Calculated properties

| Compound | System | Functional | Remark | Electron affinity [eV] |
|---|---|---|---|---|
| calcium iodide (CaI2) | two-dimensional crystal | HSE06@PBE | - | 2.20 |
| gallium telluride (GaTe) | two-dimensional crystal | PBEsol | - | 3.82 |
| BiSbSe3 | two-dimensional crystal | PBEsol | - | 4.99 |
| MgTiO3 | sheet | PBEsol | - | 1.65 |
| SrBrI | two-dimensional crystal | PBEsol | doubtful | 2.61 |
| Hf2S3Se | two-dimensional crystal | HSE06@PBE | - | 4.73 |
| Bi2Te2S | two-dimensional crystal | r2SCAN | - | 4.52 |
| MoSeTe | two-dimensional crystal | r2SCAN | doubtful | 4.08 |
| copper chloride (CuCl) | two-dimensional crystal | PBEsol | - | 4.19 |
| As2S3 | sheet, +1% uniaxial strain in its plane, at right angles to a shortest lattice vector | PBEsol | - | 3.45 |
| Hf2Zr2S3Se5 | sheet | r2SCAN | - | 5.15 |
| Sn5S9Se | two-dimensional crystal, both in-plane lattice constants changed by +2% | PBE | doubtful | 5.14 |